Simulation summary

Within rev-vdW-DF2//r2SCAN+rVV10, the reaction O-H* + AlMe2(OiPr) → O-AlMe2* + iPrOH (first ligand exchange) on (101)-oriented alpha-cristobalite SiO2 with a silanol number of 4.9 OH/nm2 (all single silanols) (slab area 1.63 nm² per cell) (remark: r2SCAN+rVV10 missed its lab check on barriers) is found to have an energy barrier relative to the adsorbed reactants of 0.19 eV, an E_TS relative to the separated reactants of -1.27 eV, a reverse energy barrier from the product state before desorption of 0.71 eV and an overall barrier for reaction and desorption, taken as the largest uphill energy difference from any earlier to any later state of 1.27 eV.
The reaction MoOF3* + H2 → MoHOF2* + HF on amorphous Si3N4 slab with NH2 and NH densities of 4.3 and 4.3 nm⁻² bearing the N-MoOF3* species left when MoOF4 reacts with N-H* and gives off HF (cell footprint 1.16 nm², gas pressure set to 10 Pa) was studied in transition-state theory on optB88-vdW//r2SCAN+rVV10 (remark: not checked against measurements; an unconfirmed saddle; its edge-sharing tetrahedra may be unusually reactive; one patch of a glass that a learned potential made; the slab has a lower form; with estimated vibrations), where its Arrhenius activation energy at 250 °C, relative to the adsorbed state equals 1.60 eV, its log10 of the forward rate constant from the adsorbed state (s⁻¹) at 250 °C equals -3.5, its log10 of the reverse rate constant in s⁻¹ at 250 °C equals 7.6 and its log10 of the reactive sticking coefficient at 250 °C equals -16.4.
The removal of one surface atom as H2O(g) on HBr/β-Ga2O3(010) (reconstructed, initially bare, HBr coverage 7.3 nm⁻²) (1.37 nm^2 surface supercell) was studied in r2SCAN+rVV10 (remark: not checked against measurements; a rebuilt layer, which a real surface needn't reach; an upper bound), where its energy required for removal at the least strongly held site found, any ligands being taken from the surface equals 2.24 eV.
pseudomorphic Pt on Ag(111) was studied in PBEsol (remark: the same calculation in r2SCAN+rVV10 missed its lab check on wetting; the program warned about an electronic state), where its E_b per atom at 1 ML vs. free atoms (positive = bound) equals 6.14 eV.